Calculated properties

We ran r²SCAN on Er2Cr2C3 (C2/m) and found that its average Bader charge of Er is 1.65 e, its average Bader charge of Cr is 0.98 e and its average Bader charge of C is -1.75 e.
When Pd6Zn5Al (Immm) is calculated with r²SCAN, the average Bader charge of Pd is -0.69 e, the average Bader charge of Zn is 0.45 e and the average Bader charge of Al is 1.86 e.
We ran r²SCAN on Mg3Rh4Sn (P4/mmm) and found that its average Bader charge of Mg is 1.60 e, its average Bader charge of Rh is -1.33 e and its average Bader charge of Sn is 0.55 e.
We ran r2SCAN+rVV10 on CaLaAgSe3 (P2_1/m) and found that its average Bader charge of Ag is 0.12 e, its average Bader charge of Ca is 1.54 e, its average Bader charge of La is 1.82 e and its average Bader charge of Se is -1.16 e.
When AgCuPdF6 (P4_2nm) is calculated with r2SCAN+U, the average Bader charge of Ag is 1.11 e, the average Bader charge of Cu is 1.45 e, the average Bader charge of Pd is 1.47 e and the average Bader charge of F is -0.67 e.
We ran r²SCAN on PrFeSi (P4/nmm) and found that its average Bader charge of Pr is 1.25 e, its average Bader charge of Fe is -0.11 e and its average Bader charge of Si is -1.14 e.
We ran r²SCAN on Hf6RuZn5 (Cmmm) and found that its average Bader charge of Hf is 1.21 e, its average Bader charge of Ru is -2.06 e and its average Bader charge of Zn is -1.05 e.
When Nb14WGa (P4/mmm) is calculated with r²SCAN, the average Bader charge of Nb is 0.13 e, the average Bader charge of W is -0.94 e and the average Bader charge of Ga is -0.88 e.
When Zr3GaP (Cmcm) is calculated with r²SCAN, the average Bader charge of Zr is 1.26 e, the average Bader charge of Ga is -1.70 e and the average Bader charge of P is -2.08 e.
We ran r²SCAN on CaBi6V4O20 (P-1) and found that its average Bader charge of Ca is 1.65 e, its average Bader charge of Bi is 2.03 e, its average Bader charge of V is 2.25 e and its average Bader charge of O is -1.14 e.
We ran r²SCAN on Ti8Ni3Ag (P4/mmm) and found that its average Bader charge of Ti is 0.71 e, its average Bader charge of Ni is -1.42 e and its average Bader charge of Ag is -1.01 e.
We ran r²SCAN on Pr2Ni2Sn (Immm) and found that its average Bader charge of Pr is 1.32 e, its average Bader charge of Ni is -0.85 e and its average Bader charge of Sn is -0.93 e.
When Na3SmMn3O3(AsO4)3 (P63/m) is calculated with r2SCAN+U, the average Bader charge of Na is 0.90 e, the average Bader charge of Sm is 2.33 e, the average Bader charge of Mn is 1.86 e, the average Bader charge of As is 2.81 e and the average Bader charge of O is -1.27 e.
We ran r2SCAN+rVV10 on Ta2Se3 (C2/m) and found that its average Bader charge of Ta is 1.28 e and its average Bader charge of Se is -0.85 e.
When Sc2RuZn (Fm-3m) is calculated with r²SCAN, the average Bader charge of Sc is 1.48 e, the average Bader charge of Ru is -2.03 e and the average Bader charge of Zn is -0.94 e.
We ran r²SCAN on CaPtO3 (P6_322) and found that its average Bader charge of Ca is 1.64 e, its average Bader charge of Pt is 1.48 e and its average Bader charge of O is -1.04 e.